DFT results

## wurtzite gallium(III) nitride, Ca_Ga, charge +1, spin 1, about Cs symmetry, nucleus: Ga with 4 N at 1.94 to 1.95 Å, 4.68 Å from the atom with the most spin, mean of 2 alike
r2SCAN on HSE06 geometries results
remark: the isotropic part lacks core polarization; in a test radical the isotropic part was over 25% off the all-electron value
isotropic ⁶⁹Ga hyperfine coupling a: -9.43 MHz
axial ⁶⁹Ga hyperfine coupling b (A∥ = a + 2b): 1.26 MHz

## 3C polytype of SiC (F-43m) in which selenium substitutes for 1.56% of the carbon atoms (7.6×10²⁰ dopants per cm³), neutral dopants in a periodic supercell, undoped r2SCAN lattice parameters, without SOC
HSE06 on r2SCAN geometries results
remark: not checked against measurements; the Fermi level is uncertain
Fermi level above the conduction band edge: 0.564 eV

## NbC (niobium(IV) carbide) in Fm-3m, vacancy-assisted silicon migration, occupying the Nb lattice site, associated with a missing Nb atom
optB86b-vdW on r2SCAN geometries results
remark: not checked against measurements; activation energies built on it missed their lab check
migration barrier (in all three dimensions): 3.95 eV
top of the highest hop in which the guest moves (above the lowest guest-vacancy pair): 1.35 eV

## bare rutile TiO2(110), ordered monolayer of the phosphonic acid C2H7O3P (R-PO(OH)2 → RPO3H* + H*, R = ethyl, H* on a surface anion), areal density 3.49 nm⁻², 2-molecule supercell
optB88-vdW on rev-vdW-DF2 geometries results
remark: not checked against measurements; sensitive to the slab's thickness; protons moved, so the layer isn't quite the equation's product
reaction energy per molecule (from the uncoated surface and the gas, negative if favourable): -2.66 eV

## decomposition of surface-bound H2 to 2 surface-bound hydrogen atoms on Ir(111) already carrying 5.8 I per nm², in-plane cell area 1.03 nm²
r2SCAN+rVV10//rev-vdW-DF2 results
remark: the same calculation in rev-vdW-DF2 missed its lab check on clean surfaces' barriers; an adsorbed state may be short-lived; only a state on top of the layer, and a chemisorbed one may have been missed; no saddle, as the path falls straight to the products; the top lies below the separated reactants or products
energy of the proposed path's top above the adsorbed reactant: -0.23 eV

## one palladium atom replacing a host atom in the outermost atomic plane of the stepped (211) face of rhodium
rev-vdW-DF2 results
remark: this method missed its lab check on pure metals
substitution energy (Pd taken from solid Pd, Rh returned to solid Rh): -0.41 eV
segregation energy (from the like site 4.5 Å deep, negative if this site is favored): -0.71 eV

## rutile germanium oxide in P42/mnm, Cu_Ge, total spin moment of 2 μB in the -1 charge state and 1 μB in the -2 charge state
DD-r2SCAN results
mass-weighted displacement ΔQ between the charge states (-1/-2): 1.13 amu^½ Å
largest displacement of an atom between the charge states (-1/-2): 0.09 Å

## wurtzite aluminum nitride, V_Al-V_N, total spin moment of 1 μB in the -1 charge state and 0 μB in the -2 charge state
DFT (r2SCAN) results
mass-weighted displacement ΔQ between the charge states (-1/-2): 2.12 amu^½ Å
largest displacement of an atom between the charge states (-1/-2): 0.28 Å

## HfO2 (hafnium dioxide) in P42/nmc, cleavage along the (100) plane, tetragonal polymorph, symmetric Hf+O termination, cut at an interlayer spacing of 1.79 Å
DFT (r2SCAN) results
remark: not checked against measurements
rigid work of separation (both faces together, unrelaxed): 5.00 J/m²
peak traction (in rigid separation): 36.4 GPa
opening at the peak traction: 0.45 Å
rigid work of separation per broken bond: 1.44 eV

## a shorted capacitor of polar (Pca21) HfO2 (111) between Ru(0001) electrodes, 6 cation planes thick, hcp Ru strained to fit the film, abrupt single-domain model, polarization counted from cubic fluorite, with 1/2 O added for each outermost cation at its top interface, at the top electrode
r2SCAN+rVV10 results
remark: this method missed its lab check; includes any change in the interface's bonding
change in the electron barrier on polarization switching (pointing away from the electrode minus toward it): -0.11 eV
effective screening length: -0.015 Å

## ZnF2(110), ligand transfer F* + SOCl2 → Cl* + SOFCl, which hands Cl to a top Zn atom (originally bonded to 5 F), surface area of 1.65 nm² per cell
transition-state theory on HSE06-D3(BJ)//r2SCAN+rVV10 results
remark: r2SCAN+rVV10 missed its lab check on barriers; a lower path may exist
log10 of the rate of crossing the barrier in s⁻¹ (from the gas at 1 Torr, per free site, 150 °C): 0.7
log10 of the rate of crossing the barrier in s⁻¹ (from the gas at 1 Torr, per free site, 250 °C): 0.7
log10 of the rate of crossing the barrier in s⁻¹ (from the gas at 1 Torr, per free site, 350 °C): 0.8
log10 of the rate constant of crossing the barrier in s⁻¹ (from the adsorbed state, 150 °C): 3.1
log10 of the rate constant of crossing the barrier in s⁻¹ (from the adsorbed state, 250 °C): 5.0
log10 of the rate constant of crossing the barrier in s⁻¹ (from the adsorbed state, 350 °C): 6.3

## Mo on a Ni site at the Σ9 (221)[1-10] symmetric tilt grain boundary of CsCl-structured NiAl, segregation site: most open Ni, boundary area per solute atom = 0.74 nm²
DFT (r2SCAN) results
remark: not checked against measurements
segregation energy from a substitutional site in bulk NiAl (negative if bound): 0.07 eV